Calculated properties

## body-centered cubic molybdenum, neutral V_{Mo}, 32-atom simulation cell
DFT-PBE results
mean outward relaxation of the nearest neighbours around the defect: -0.012 angstrom
displacement d_max of the most displaced host atom: 0.031 angstrom

## HgZnSeSO8 (Pm), neutral O vacancy (site 6 of 6), 24-atom cell
DFT-PBEsol results
mean outward relaxation of the nearest neighbours around the defect: -0.213 angstrom
displacement d_max of the most displaced host atom: 0.499 angstrom

## ordered Hf0.5Ti0.5SnS4 (#156), neutral V_{S} (site 2 of 8), 36-atom simulation cell
PBE+D3(BJ) results
mean outward relaxation of the nearest neighbours around the defect: 0.001 angstrom
displacement d_max of the most displaced host atom: 0.715 angstrom

## GaInS3 (#161), neutral V_{Ga}, 40-atom simulation cell
DFT (r2SCAN) results
mean outward relaxation of the nearest neighbours around the defect: 0.116 angstrom
displacement d_max of the most displaced host atom: 0.234 angstrom

## L12 La3In (Pm-3m), neutral La vacancy, 32-atom cell
DFT (r2SCAN) results
mean outward relaxation of the nearest neighbours around the defect: -0.158 angstrom
displacement d_max of the most displaced host atom: 0.296 angstrom

## perovskite potassium tantalate, neutral V_{K}, 40-atom simulation cell
DFT-PBE results
mean outward relaxation of the nearest neighbours around the defect: 0.024 angstrom
displacement d_max of the most displaced host atom: 0.026 angstrom

## AlF3 (Pm-3m), neutral F vacancy, 32-atom cell
DFT-PBEsol results
mean outward relaxation of the nearest neighbours around the defect: -0.026 angstrom
displacement d_max of the most displaced host atom: 0.030 angstrom

## PdAs2 (Pa-3), neutral Pd-on-As antisite, 24-atom cell
DFT (LDA) results
mean outward relaxation of the nearest neighbours around the defect: -0.009 angstrom
displacement d_max of the most displaced host atom: 0.370 angstrom

## Cs2MnF6 (cesium hexafluoromanganate(IV)) (#225), neutral V_{Mn}, 36-atom simulation cell
DFT-PBEsol results
mean outward relaxation of the nearest neighbours around the defect: -0.008 angstrom
displacement d_max of the most displaced host atom: 1.037 angstrom

## ordered In0.5Ga0.5N (#156), neutral V_{In} (site 2 of 3), 36-atom simulation cell
DFT-PBE results
mean outward relaxation of the nearest neighbours around the defect: 0.122 angstrom
displacement d_max of the most displaced host atom: 0.245 angstrom

## Ba2IrO4 (#139), neutral V_{O} (next to 2 Ir), 35-atom simulation cell
DFT (r2SCAN) results
mean outward relaxation of the nearest neighbours around the defect: -0.159 angstrom
displacement d_max of the most displaced host atom: 0.207 angstrom

## S8Sn3Ti (#166), neutral V_{Sn}, 24-atom simulation cell
DFT (r2SCAN) results
mean outward relaxation of the nearest neighbours around the defect: -0.168 angstrom
displacement d_max of the most displaced host atom: 0.844 angstrom